Relaxed structures from a DFT study of these cases:
- an N vacancy with added Cl near the interface of SiO2 on GaN(1-100)
- an N vacancy near the interface of SiO2 on GaN(1-100)

They can include metastable forms and reference structures, such as a clean host or a free molecule. Learned potentials proposed many of the starting structures, and made any amorphous part.

A periodic cell (ClGa80H4N79O70Si35, charge +1, net moment 1 μB), relaxed in HSE06:
269
Lattice="12.7344 0 0 0 10.3688 0 -0.7418 0.9081 25.2844" pbc="T T T"
N 10.875 4.678 0.421
Ga 10.904 2.705 0.575
N 1.384 4.733 0.65
N 4.552 4.844 0.572
Ga 10.926 7.91 0.625
Ga 1.388 8.028 0.63
N 10.854 9.864 0.623
N 1.472 10.015 0.596
Ga 1.401 2.779 0.652
N 7.688 4.605 0.68
Ga 7.74 8.015 0.663
Ga 4.588 2.885 0.764
Ga 4.548 8.067 0.797
N 4.62 10.018 0.805
Ga 7.731 2.692 0.912
N 7.699 9.989 0.874
Ga 12.521 0.223 1.468
Ga 9.319 5.352 1.524
Ga 12.473 5.407 1.452
N 12.514 2.172 1.553
Ga 6.15 5.428 1.612
Ga 2.961 5.47 1.563
N 9.336 7.299 1.606
N 12.535 7.358 1.581
Ga 9.35 0.2 1.69
Ga 2.991 0.283 1.671
N 9.401 2.144 1.702
N 2.981 2.232 1.656
N 2.924 7.411 1.669
N 6.159 7.371 1.657
Ga 6.149 0.269 1.803
N 6.108 2.207 1.798
N 12.51 4.775 3.334
Ga 12.518 2.814 3.386
N 2.978 4.806 3.411
N 9.349 4.767 3.399
Ga 9.355 7.963 3.434
Ga 12.531 7.998 3.403
N 12.536 9.963 3.353
Ga 9.377 2.815 3.49
Ga 2.974 2.851 3.472
N 6.153 4.802 3.461
Ga 2.951 8.02 3.485
Ga 6.167 7.997 3.488
N 9.359 9.922 3.497
N 2.978 9.979 3.479
Ga 6.154 2.853 3.569
N 6.157 9.947 3.577
Ga 1.362 0.245 4.337
Ga 10.97 0.218 4.344
Ga 1.359 5.423 4.31
Ga 10.95 5.412 4.317
Ga 4.554 0.247 4.423
Ga 7.777 0.226 4.413
N 1.366 2.201 4.355
N 4.546 2.201 4.43
N 7.779 2.186 4.418
N 10.968 2.175 4.385
Ga 4.555 5.44 4.371
Ga 7.77 5.418 4.357
N 1.361 7.374 4.389
N 4.554 7.385 4.4
N 7.767 7.362 4.391
N 10.959 7.361 4.366
Ga 1.38 2.835 6.184
Ga 4.572 2.843 6.238
Ga 7.78 2.833 6.234
Ga 10.956 2.829 6.202
N 1.381 4.79 6.173
N 4.577 4.796 6.218
N 7.776 4.786 6.208
N 10.953 4.784 6.179
Ga 1.387 8.016 6.212
Ga 4.574 8.018 6.229
Ga 7.771 8.01 6.215
Ga 10.967 8.007 6.195
N 1.387 9.972 6.184
N 4.569 9.969 6.245
N 7.773 9.962 6.24
N 10.966 9.962 6.193
N -0.198 2.193 7.13
N 2.969 2.198 7.119
N 6.18 2.199 7.14
Ga -0.2 5.427 7.113
Ga 2.97 5.43 7.106
Ga 6.183 5.43 7.122
Ga 9.373 5.421 7.12
N 6.171 7.381 7.147
N 9.376 7.372 7.117
Ga -0.188 10.606 7.109
Ga 2.971 10.613 7.115
Ga 6.172 10.611 7.126
Ga 9.374 10.611 7.106
N 9.372 2.197 7.154
N -0.183 7.378 7.168
N 2.977 7.383 7.157
Ga -0.198 2.844 8.944
Ga 2.995 2.842 8.931
Ga 9.377 8.026 8.926
N 2.991 9.973 8.95
N 9.368 9.98 8.943
Ga 6.194 2.848 8.96
Ga 9.362 2.845 8.983
N -0.198 4.798 8.974
N 2.98 4.798 8.954
N 6.199 4.802 8.974
N 9.381 4.793 8.979
Ga -0.159 8.019 9.002
Ga 3.012 8.028 8.986
Ga 6.181 8.023 8.975
N -0.18 9.969 8.953
N 6.176 9.973 8.956
N 1.399 2.186 9.828
N 4.595 2.196 9.842
Ga 4.586 5.445 9.849
Ga 7.765 10.633 9.84
Ga 10.959 10.633 9.825
N 7.77 2.221 9.93
N 10.959 2.219 9.912
Ga 1.394 5.441 9.879
Ga 7.798 5.418 9.908
Ga 10.956 5.417 9.924
N 4.586 7.396 9.945
N 7.804 7.373 9.854
N 10.963 7.367 9.884
Ga 1.413 10.595 9.861
Ga 4.583 10.606 9.865
N 1.447 7.388 9.996
Ga 1.429 2.829 11.612
Ga 4.598 2.856 11.638
Ga 7.833 8.049 11.636
N 7.758 9.989 11.648
N 10.939 9.989 11.639
N 1.39 4.821 11.711
N 4.591 4.815 11.663
Ga 10.959 8.069 11.661
N 1.443 9.948 11.7
N 4.575 9.971 11.685
Ga 10.969 2.818 11.755
Ga 7.75 2.856 11.782
N 7.832 4.8 11.778
N 10.936 4.806 11.812
Ga 1.551 8.05 11.847
Ga 4.641 8.038 11.795
N 3.002 2.221 12.502
N -0.121 2.078 12.577
N 9.368 2.167 12.63
Ga 6.186 5.394 12.626
N 6.305 7.349 12.581
Ga -0.187 10.5 12.553
Ga 6.168 10.569 12.627
Ga 9.343 10.607 12.562
N 6.136 2.162 12.698
Ga 3.03 5.419 12.651
N 9.425 7.45 12.688
Ga 3.021 10.615 12.689
Ga -0.177 5.105 12.773
Ga 9.362 5.461 12.825
N 3.151 7.395 13.039
H 9.389 2.432 13.615
Si 2.94 2.85 14.145
O 2.838 4.433 14.135
O -0.343 9.571 14.116
O 6.093 9.56 14.145
O 6.021 4.434 14.155
Si 6.381 7.995 14.221
O 9.23 9.809 14.164
H 2.922 10.221 14.159
Si 0.091 2.557 14.253
Si 5.816 2.862 14.307
O -0.278 4.101 14.271
Si 9.235 8.22 14.289
Cl 0.358 6.768 14.361
O 9.344 5.184 14.624
O 1.591 2.206 14.765
O 4.332 2.381 14.794
O 5.219 7.088 14.886
Si 3.662 7.539 14.875
O 7.829 7.661 14.875
O 11.796 1.677 15.111
Si 12.002 8.457 15.134
O 10.52 7.854 15.201
O 6.75 2.2 15.406
O 3.766 8.921 15.745
O 2.81 6.503 15.764
O 10.215 3.353 16.23
Si 9.312 4.683 16.153
Si 11.314 2.257 16.539
O 7.867 4.161 16.642
O -0.103 8.557 16.572
Si 7.243 2.696 16.865
O 8.167 1.435 17.215
O -0.164 2.929 17.286
O 9.793 5.71 17.308
O 10.741 1.025 17.393
Si 2.608 6.388 17.382
Si 3.719 9.136 17.377
O 2.47 10.161 17.514
O 1.027 6.491 17.729
O 6.179 2.905 18.04
O 3.248 5.053 18.006
Si 0.038 7.747 17.986
O 3.354 7.681 17.985
Si 9.334 0.989 18.195
O 4.986 9.591 18.294
O 11.371 7.29 18.549
Si 10.043 6.407 18.743
O 9.141 9.862 18.683
Si 0.279 2.629 18.813
Si 1.551 10.159 18.848
O 0.638 1.076 18.937
O 0.647 8.833 18.978
O 1.505 3.548 19.181
O 8.808 7.36 19.151
O 4.015 2.838 19.327
Si 2.994 4.075 19.285
O 9.349 2.088 19.378
Si 5.599 2.581 19.506
O 11.815 2.984 19.805
Si 8.592 8.826 19.785
Si 5.62 9.852 19.805
O 5.913 1.063 19.904
O 10.326 5.439 20.011
O 7.015 9.059 19.991
O 2.59 10.068 20.048
Si 10.522 2.311 20.473
O 6.215 3.499 20.691
O 3.105 4.837 20.687
O 3.248 7.394 20.745
O 10.945 0.841 20.951
Si 3.139 8.971 21.088
O 9.473 9.025 21.143
O 4.705 9.427 21.09
O 8.087 5.265 21.233
O 5.446 5.955 21.159
Si 9.667 4.948 21.408
Si 3.838 6.058 21.406
Si 6.563 4.831 21.53
O 9.944 3.356 21.553
O 12.061 8.904 21.809
Si 10.73 9.841 21.78
O 2.038 8.996 22.249
O 10.315 5.643 22.75
Si 0.557 9.2 22.849
O 3.457 5.951 22.991
O 0.311 10.795 23.141
O 6.504 4.701 23.152
O 10.503 10.373 23.283
O 2.634 0.876 23.816
O 8.213 11.04 23.801
O 8.24 6.527 23.913
O 5.432 11.086 23.873
Si 9.843 6.409 24.107
O 5.612 6.872 24.148
Si 1.099 1.252 24.249
Si 6.839 5.849 24.235
O 0.489 8.352 24.21
Si 9.749 1.007 24.261
O 0.781 2.812 24.345
Si 4.015 6.668 24.318
O 10.115 2.563 24.356
O 10.392 7.875 24.352
H 7.087 8.726 24.436
Si 6.868 1.179 24.516
Si 4.03 1.303 24.477
O 4.062 2.895 24.514
O 3.457 8.141 24.513
O 6.982 2.752 24.625
H 0.668 5.994 24.975

A periodic cell (ClGa80H4N79O70Si35), relaxed in HSE06:
269
Lattice="12.7344 0 0 0 10.3688 0 -0.7418 0.9081 25.2844" pbc="T T T"
N 10.871 4.69 0.415
Ga 10.898 2.717 0.575
N 1.381 4.743 0.647
N 4.552 4.855 0.583
Ga 10.92 7.92 0.62
Ga 1.384 8.037 0.629
N 10.848 9.876 0.618
N 1.468 10.024 0.591
Ga 1.396 2.789 0.65
N 7.685 4.615 0.68
Ga 7.731 8.025 0.658
Ga 4.584 2.895 0.768
Ga 4.544 8.078 0.799
N 4.617 10.029 0.802
Ga 7.726 2.702 0.911
N 7.692 9.998 0.869
Ga 12.515 0.233 1.468
N 12.508 2.182 1.547
Ga 9.315 5.362 1.524
Ga 12.469 5.417 1.452
Ga 6.149 5.437 1.621
Ga 2.956 5.48 1.569
N 9.327 7.309 1.594
N 12.529 7.368 1.573
Ga 9.342 0.21 1.688
Ga 2.987 0.293 1.671
N 2.976 2.242 1.652
N 9.395 2.154 1.698
N 2.921 7.421 1.665
N 6.155 7.381 1.655
Ga 6.145 0.278 1.803
N 6.104 2.216 1.796
N 12.501 4.784 3.328
N 12.527 9.971 3.345
Ga 12.51 2.822 3.386
N 2.971 4.813 3.409
N 9.337 4.775 3.393
Ga 9.338 7.972 3.427
Ga 12.521 8.006 3.399
Ga 9.366 2.823 3.49
Ga 2.967 2.859 3.473
N 6.145 4.809 3.462
Ga 2.946 8.029 3.484
Ga 6.157 8.006 3.49
N 9.345 9.931 3.489
N 2.971 9.987 3.473
Ga 6.146 2.86 3.572
N 6.148 9.956 3.572
Ga 10.957 0.226 4.338
Ga 1.355 0.252 4.335
N 1.358 2.208 4.347
Ga 1.352 5.431 4.31
Ga 10.937 5.419 4.313
N 10.941 7.368 4.341
Ga 7.765 0.233 4.417
Ga 4.546 0.254 4.427
N 4.538 2.209 4.426
N 7.769 2.193 4.416
N 10.958 2.183 4.375
Ga 4.547 5.447 4.377
Ga 7.76 5.426 4.364
N 1.355 7.382 4.374
N 4.547 7.392 4.396
N 7.754 7.37 4.387
Ga 1.372 2.84 6.184
Ga 4.562 2.847 6.243
Ga 7.765 2.838 6.24
Ga 10.94 2.834 6.199
N 1.373 4.795 6.164
N 4.568 4.8 6.214
N 7.76 4.791 6.206
N 10.934 4.788 6.166
Ga 1.383 8.021 6.203
Ga 4.562 8.022 6.236
Ga 7.748 8.015 6.222
Ga 10.936 8.013 6.171
N 1.378 9.978 6.174
N 4.559 9.973 6.24
N 7.755 9.967 6.237
N 10.946 9.968 6.176
N 2.959 2.2 7.112
N 6.167 2.201 7.141
N 9.358 2.201 7.147
N 12.523 2.2 7.112
Ga 2.962 5.438 7.112
Ga 6.169 5.433 7.136
Ga 9.357 5.427 7.123
Ga 12.519 5.426 7.101
N 2.969 7.389 7.15
N 9.353 7.377 7.102
N 12.523 7.375 7.098
Ga -0.205 10.615 7.094
Ga 2.962 10.614 7.12
Ga 6.157 10.611 7.139
Ga 9.358 10.614 7.108
N 6.154 7.384 7.157
Ga -0.215 2.848 8.935
Ga 2.986 2.841 8.934
N 2.974 4.796 8.947
Ga -0.213 8.016 8.913
Ga 9.354 8.027 8.927
N -0.202 9.973 8.919
N 2.981 9.976 8.945
N 9.349 9.985 8.933
Ga 6.177 2.846 8.972
Ga 9.347 2.846 8.986
N -0.215 4.797 8.952
N 6.184 4.8 8.978
N 9.364 4.792 8.973
Ga 2.993 8.029 9.005
Ga 6.152 8.016 9.008
N 6.159 9.968 8.961
N 1.382 2.196 9.814
N 4.58 2.183 9.844
N 10.931 7.376 9.832
Ga 1.393 10.603 9.845
Ga 7.75 10.628 9.849
Ga 10.946 10.629 9.824
N 7.755 2.219 9.93
N 10.945 2.223 9.898
Ga 1.38 5.446 9.863
Ga 4.57 5.441 9.874
Ga 7.785 5.417 9.919
Ga 10.945 5.435 9.911
N 1.389 7.384 9.868
N 7.786 7.37 9.858
Ga 4.566 10.588 9.89
N 4.56 7.391 9.981
Ga 1.426 2.849 11.605
Ga 4.577 2.837 11.65
Ga 0.938 8.049 11.646
N 10.938 9.989 11.625
Ga 10.965 2.842 11.741
N 1.409 4.847 11.701
N 4.591 4.791 11.674
Ga 7.861 8.037 11.651
Ga 11.088 8.031 11.663
N 1.389 9.927 11.651
N 4.566 9.943 11.704
N 7.755 9.982 11.651
Ga 7.738 2.852 11.79
N 7.833 4.796 11.784
N 10.952 4.824 11.799
Ga 4.61 8.003 11.883
N 2.976 2.17 12.484
Ga 9.354 10.604 12.537
N -0.136 2.1 12.556
N 9.367 2.169 12.612
Ga 6.183 5.392 12.642
N 6.351 7.339 12.624
Ga -0.204 10.528 12.552
Ga 6.159 10.544 12.639
N 6.127 2.144 12.705
Ga 3.05 5.458 12.705
N 9.487 7.452 12.659
Ga 2.963 10.524 12.671
Ga -0.151 5.175 12.767
Ga 9.378 5.471 12.815
N 3.355 7.306 13.211
H 9.393 2.429 13.598
Si 2.905 2.802 14.122
O 2.781 4.38 14.118
O -0.255 9.573 14.114
Si 0.063 2.579 14.226
O -0.298 4.124 14.241
O 5.99 4.414 14.162
O 6.169 9.554 14.168
O 9.321 9.819 14.151
H 2.867 10.189 14.155
Si 5.783 2.842 14.309
Si 6.48 7.989 14.265
Si 9.337 8.23 14.257
Cl 0.477 6.712 14.517
O 9.358 5.123 14.61
O 1.547 2.176 14.75
O 4.299 2.348 14.782
Si 3.822 7.449 14.928
O 7.951 7.676 14.877
O 11.738 1.717 15.077
O 5.411 7.097 15.067
O 10.627 7.834 15.145
Si 12.119 8.428 15.113
O 6.703 2.189 15.431
O 2.995 6.403 15.849
O 3.814 8.869 15.774
Si 9.316 4.69 16.155
O 10.264 3.405 16.348
Si 11.339 2.263 16.541
O 7.872 4.147 16.633
O -0.071 8.588 16.591
Si 7.242 2.689 16.865
O 8.193 1.439 17.19
O -0.084 2.866 17.257
O 9.75 5.761 17.29
O 10.766 1.034 17.405
Si 2.685 6.373 17.435
Si 3.756 9.118 17.384
O 2.506 10.15 17.523
O 1.086 6.488 17.718
Si 0.085 7.737 17.972
O 6.209 2.881 18.076
O 3.301 5.057 18.121
O 3.383 7.689 18.051
Si 9.349 0.996 18.182
O 5.019 9.595 18.307
O 11.419 7.255 18.532
Si 10.063 6.418 18.726
O 9.146 9.872 18.678
Si 0.31 2.595 18.799
Si 1.583 10.133 18.851
O 0.663 1.046 18.972
O 0.683 8.806 18.995
O 1.525 3.516 19.201
O 8.848 7.378 19.169
Si 3.011 4.04 19.348
O 9.343 2.081 19.382
O 4.036 2.806 19.374
Si 5.622 2.555 19.536
O 11.815 2.979 19.748
Si 8.613 8.842 19.788
Si 5.636 9.831 19.82
O 5.929 1.041 19.954
O 10.33 5.439 19.995
O 7.036 9.047 20.01
O 2.623 10.044 20.054
Si 10.536 2.319 20.451
O 6.237 3.479 20.719
O 3.098 4.771 20.772
O 3.227 7.35 20.773
O 10.974 0.86 20.951
Si 3.15 8.936 21.09
O 9.487 9.055 21.147
O 4.723 9.369 21.097
O 8.091 5.265 21.231
O 5.436 5.931 21.17
Si 9.675 4.956 21.394
Si 3.829 6.023 21.438
O 9.973 3.367 21.538
Si 6.571 4.824 21.539
O 12.07 8.914 21.811
Si 10.747 9.863 21.78
O 2.048 8.992 22.253
O 10.312 5.656 22.742
Si 0.568 9.205 22.847
O 3.455 5.937 23.024
O 0.32 10.8 23.136
O 6.517 4.707 23.162
O 10.511 10.396 23.282
O 2.634 0.891 23.813
O 8.211 11.049 23.796
O 8.238 6.544 23.911
O 5.428 11.098 23.868
Si 9.841 6.421 24.101
O 5.612 6.88 24.146
Si 1.098 1.262 24.248
Si 6.841 5.861 24.239
O 0.492 8.358 24.21
Si 9.746 1.021 24.259
O 0.775 2.821 24.341
Si 4.017 6.676 24.334
O 10.39 7.888 24.344
O 10.105 2.579 24.353
H 7.071 8.744 24.429
Si 6.865 1.187 24.513
Si 4.028 1.315 24.477
O 4.062 2.908 24.515
O 3.46 8.15 24.514
O 6.98 2.759 24.624
H 0.667 6.007 24.973

A periodic cell (Ga80H4N80O70Si35), relaxed in r2SCAN:
269
Lattice="12.7344 0 0 0 10.3688 0 -0.7418 0.9081 25.2844" pbc="T T T"
N 10.886 4.645 0.425
Ga 10.926 2.672 0.595
N 4.558 4.82 0.552
Ga 1.408 7.992 0.635
N 1.495 9.98 0.611
Ga 1.422 2.744 0.679
N 7.692 4.561 0.673
N 1.399 4.697 0.657
Ga 10.941 7.878 0.654
Ga 7.763 7.981 0.67
N 10.872 9.831 0.65
Ga 4.607 2.856 0.774
Ga 4.568 8.041 0.823
N 4.643 9.988 0.821
Ga 7.753 2.657 0.936
N 7.721 9.96 0.882
Ga 12.544 0.182 1.498
Ga 9.328 5.31 1.537
Ga 12.49 5.367 1.468
N 12.535 2.132 1.57
Ga 2.978 5.432 1.574
Ga 6.163 5.39 1.613
N 9.349 7.258 1.625
N 12.556 7.317 1.589
Ga 3.015 0.244 1.698
Ga 9.369 0.159 1.722
N 9.424 2.103 1.717
N 3.007 2.194 1.671
N 6.184 7.334 1.664
N 2.942 7.373 1.679
Ga 6.173 0.23 1.827
N 6.127 2.167 1.809
N 12.54 4.724 3.339
Ga 12.549 2.762 3.411
N 9.378 4.713 3.403
N 3.01 4.756 3.412
Ga 12.561 7.946 3.425
N 12.568 9.91 3.372
Ga 3.007 2.801 3.495
Ga 9.409 2.763 3.514
N 6.182 4.752 3.458
Ga 6.201 7.948 3.506
Ga 9.383 7.911 3.46
Ga 2.979 7.971 3.506
N 3.013 9.928 3.5
N 9.389 9.869 3.519
Ga 6.185 2.803 3.588
N 6.194 9.897 3.595
Ga 1.392 5.368 4.324
Ga 10.981 5.355 4.333
Ga 1.395 0.187 4.369
Ga 7.811 0.169 4.449
Ga 11.003 0.158 4.379
N 1.399 2.143 4.367
N 4.581 2.144 4.443
N 7.81 2.128 4.431
N 11 2.115 4.401
Ga 4.587 5.388 4.379
Ga 7.8 5.362 4.368
N 1.391 7.318 4.401
N 4.588 7.332 4.406
N 7.796 7.305 4.408
N 10.988 7.303 4.38
Ga 4.592 0.191 4.457
Ga 1.42 2.766 6.207
Ga 11.001 2.755 6.229
N 1.426 4.72 6.169
N 4.62 4.728 6.21
N 7.817 4.715 6.206
N 10.996 4.71 6.181
Ga 1.425 7.948 6.24
Ga 7.815 7.942 6.245
Ga 11.007 7.934 6.227
Ga 4.616 7.955 6.249
N 1.43 9.904 6.206
N 11.007 9.889 6.219
Ga 4.615 2.775 6.261
Ga 7.826 2.761 6.258
N 4.625 9.905 6.274
N 7.821 9.893 6.269
N -0.154 2.113 7.144
N 3.012 2.126 7.128
Ga 9.417 5.344 7.127
Ga -0.151 5.352 7.125
Ga 3.014 5.363 7.112
Ga 6.222 5.359 7.121
N 9.413 7.294 7.141
Ga 3.016 10.542 7.147
N 6.226 2.121 7.154
N 9.416 2.116 7.172
N -0.146 7.301 7.18
N 3.026 7.313 7.155
N 6.214 7.31 7.163
Ga -0.147 10.525 7.156
Ga 6.23 10.534 7.179
Ga 9.423 10.528 7.161
Ga 3.035 2.764 8.95
N 3.039 4.715 8.938
Ga -0.141 2.744 8.975
Ga 9.431 2.74 9.015
Ga 6.251 2.754 8.981
N -0.129 4.701 8.963
N 6.242 4.71 8.955
N 9.43 4.694 8.971
Ga -0.108 7.919 9.048
Ga 6.232 7.946 9.006
Ga 9.446 7.928 8.977
Ga 3.045 7.95 9.006
N -0.129 9.874 8.983
N 3.053 9.899 8.969
N 6.261 9.894 9.018
N 9.427 9.881 8.99
N 1.455 2.088 9.848
N 4.646 2.115 9.846
Ga 4.633 5.369 9.842
N 7.829 2.104 9.944
N 11.019 2.086 9.93
Ga 7.83 5.332 9.863
Ga 11.033 5.337 9.894
Ga 1.462 5.381 9.892
N 4.639 7.317 9.949
N 7.844 7.287 9.889
N 11 7.279 9.921
Ga 1.466 10.493 9.912
Ga 4.638 10.525 9.894
Ga 7.862 10.519 9.944
Ga 11.021 10.492 9.92
N 1.514 7.319 9.977
Ga 1.486 2.772 11.632
Ga 4.641 2.784 11.637
N 4.655 4.741 11.648
N 11.033 4.627 11.739
N 1.495 4.709 11.685
N 7.825 4.651 11.721
Ga 7.89 7.952 11.693
N 11.031 9.843 11.732
N 1.505 9.858 11.727
N 4.648 9.898 11.711
Ga 7.815 2.703 11.79
Ga 11.065 2.694 11.772
Ga 11.124 7.884 11.807
Ga 4.657 7.962 11.801
N 7.906 9.893 11.814
Ga 1.471 7.921 11.948
N 3.069 2.157 12.527
Ga 9.438 5.273 12.462
N -0.047 2.036 12.638
Ga 6.218 5.329 12.61
Ga 3.072 5.372 12.629
N -0.094 7.164 12.591
N 6.338 7.278 12.623
N 6.189 2.075 12.693
N 9.437 2.065 12.671
Ga -0.079 5.326 12.699
N 9.418 7.196 12.655
Ga -0.082 10.425 12.657
Ga 3.059 10.54 12.698
Ga 6.229 10.48 12.667
Ga 9.529 10.47 12.793
N 3.203 7.346 13.023
H 9.463 2.37 13.647
O 3.079 4.42 14.146
Si 3.047 2.83 14.157
O -0.13 4.26 14.201
O 6.151 4.374 14.151
O 6.15 9.509 14.21
H 2.973 10.212 14.175
Si 0.18 2.692 14.254
Si 5.895 2.801 14.279
Si 6.392 7.932 14.262
O -0.178 9.591 14.256
Si 9.302 7.151 14.394
O 9.944 10.05 14.541
O 9.281 5.501 14.713
O 1.665 2.304 14.807
O 4.431 2.314 14.817
Si 3.627 7.53 14.812
O 5.196 7.06 14.936
O 7.858 7.641 14.922
O 10.661 7.664 15.026
Si 11.245 9.22 15.098
O 11.905 1.868 15.212
O 6.886 2.174 15.36
O 2.593 6.598 15.618
O 3.754 8.918 15.704
O 10.243 3.561 16.08
Si 9.275 4.809 16.246
Si 11.345 2.508 16.571
O 7.856 4.206 16.65
O 11.72 9.185 16.653
Si 7.22 2.728 16.837
Si 2.168 6.625 17.191
O 0.585 6.987 17.233
O 8.117 1.497 17.316
Si 3.607 9.189 17.307
O -0.222 3.275 17.376
O 9.706 5.846 17.386
O 2.461 10.337 17.429
O 10.713 1.353 17.49
Si -0.391 8.187 17.764
O 6.058 3.002 17.896
O 2.635 5.262 17.921
O 3.016 7.803 17.908
Si 9.32 1.071 18.256
O 4.89 9.543 18.263
O 9.233 9.895 18.647
O 11.2 7.515 18.664
Si 1.486 10.334 18.727
O 0.674 1.319 18.845
Si 9.941 6.552 18.836
O 0.453 9.112 18.762
Si 0.181 2.832 18.885
O 3.83 3.095 19.036
Si 2.773 4.301 19.22
O 8.644 7.438 19.236
Si 5.385 2.756 19.34
O 9.198 2.04 19.546
O 1.307 3.752 19.504
Si 5.51 9.991 19.731
O 5.609 1.228 19.759
O 11.64 3.04 19.813
Si 8.543 8.96 19.778
O 6.99 9.361 19.939
O 10.265 5.517 20.039
O 2.456 10.121 19.98
O 6.027 3.657 20.542
Si 10.429 2.321 20.561
O 3.195 4.979 20.601
O 3.244 7.502 20.67
O 10.965 0.884 21.024
Si 3.074 9.069 21.023
O 4.631 9.566 21.044
O 9.422 9.113 21.148
O 8.038 5.265 21.225
O 5.477 6.132 21.18
Si 9.621 4.982 21.431
Si 3.858 6.199 21.367
Si 6.49 4.892 21.485
O 9.876 3.391 21.626
O 12.043 8.903 21.802
Si 10.719 9.853 21.8
O 2.018 9.03 22.226
O 10.32 5.673 22.745
Si 0.541 9.203 22.846
O 3.446 6.033 22.943
O 6.427 4.675 23.107
O 0.305 10.796 23.156
O 10.522 10.329 23.325
O 8.235 11.026 23.809
O 2.65 11.211 23.827
O 8.23 6.451 23.896
O 5.455 11.063 23.882
Si 9.835 6.388 24.124
Si 6.819 5.79 24.222
O 5.621 6.854 24.154
O 0.486 8.337 24.203
Si 9.771 0.977 24.293
Si 1.117 1.229 24.269
Si 4.017 6.676 24.307
O 10.151 2.533 24.37
O 0.811 2.794 24.363
O 10.359 7.865 24.365
Si 6.889 1.165 24.529
Si 4.048 1.271 24.491
O 4.079 2.867 24.519
O 3.471 8.155 24.517
H 7.134 8.69 24.451
O 7.006 2.744 24.628
H 0.684 5.948 24.977
